Simulation summary

HSE06 run on orthorhombic ordered Ta0.8125Nb0.1875 (Amm2, no. 38), neutral Nb vacancy defect (next to 2 Nb and 6 Ta), 32-atom supercell, Ta-rich conditions (remark: doubtful: it includes the strain energy of another functional's geometry) finished: formation energy = 2.9 eV
PBEsol run on trigonal CoAl2F9 (P-3m1, no. 164), neutral Al vacancy defect, 36-atom simulation cell, with respect to the elemental phases finished: formation energy = 14.7 eV